Calculated properties

TaHf2Ca3N6 [No. 12] / DFT-r2SCAN / density of states at the Fermi energy including spin-orbit interaction 0.15 per eV per atom / cohesive energy including spin-orbit coupling 6.24 eV atom⁻¹
Ca3Ga2Sn2 [C2/m] / DFT-r2SCAN / density of states at the Fermi energy including spin-orbit interaction 0.30 per eV per atom
Au3Zn4Ga [P4/mmm] / DFT-r2SCAN / density of states at the Fermi energy including spin-orbit interaction 0.26 per eV per atom
PtIrRuNi [No. 99] / DFT-r2SCAN / density of states at the Fermi energy including spin-orbit interaction 0.95 per eV per atom / cohesive energy including spin-orbit coupling 5.59 eV atom⁻¹
PtTa2Ti2 [No. 139] / DFT-r2SCAN / density of states at the Fermi energy including spin-orbit interaction 0.79 per eV per atom / cohesive energy including spin-orbit coupling 6.35 eV atom⁻¹
TlCuScS3 [P21/m] / DFT-r2SCAN / density of states at the Fermi energy including spin-orbit interaction 0.44 per eV per atom
Bi3La5Br [No. 193] / r²SCAN+rVV10 / density of states at the Fermi energy including spin-orbit interaction 0.54 per eV per atom
Al5HfSc4 [No. 123] / DFT-r2SCAN / density of states at the Fermi energy including spin-orbit interaction 0.59 per eV per atom / cohesive energy including spin-orbit coupling 4.46 eV atom⁻¹
W2MnRh9 [P4/mmm] / DFT-r2SCAN / density of states at the Fermi energy including spin-orbit interaction 0.56 per eV per atom / cohesive energy including spin-orbit coupling 5.75 eV atom⁻¹
ordered LiHg0.2Cd0.8 [No. 123] / DFT-r2SCAN / density of states at the Fermi energy including spin-orbit interaction 0.31 per eV per atom
Sn3NiLa2 [No. 25] / DFT-r2SCAN / density of states at the Fermi energy including spin-orbit interaction 0.44 per eV per atom
Pt5VGe [No. 123] / DFT-r2SCAN / density of states at the Fermi energy including spin-orbit interaction 0.28 per eV per atom